a (110)-oriented tetragonal Hg2SeTe surface (#122) (6.7 Å thick) was studied in HSEsol, where its electron affinity equals 4.25 eV.
Within HSE, Sc4S5Se (C2/m) is found to have a shortest distance between two atoms of 2.448 Å.
a (110)-oriented tetragonal CoPdZn2 surface (#123) (6.2 Å thick) was studied in GGA-PBEsol, where its net magnetic moment equals 0.23 μB/atom.
a (11-20)-oriented rhombohedral SmTlSe2 surface (#166) (4.2 Å thick) was studied in PBEsol+SOC, where its surface energy equals 0.49 J/m2.
Within rVV10, a nanosheet of monoclinic NbMo2SSe5 (#8) (layer number N = 1) is found to have a cleavage energy of 0.49 J/m2.
Within TM, monoclinic V8CdIr7 (#12) (widely separated impurity pair) is found to have a density of states within about 0.4 eV of the Fermi level of 0.910 states/eV per atom.
A nanosheet of monoclinic VSnSe4 (#12) (2-layer) was studied in r²SCAN, where its work function equals 5.79 eV.
Within r²SCAN, a (110)-oriented tetragonal La2InGa surface (#123) (8.0 Å thick) is found to have a work function of 3.38 eV.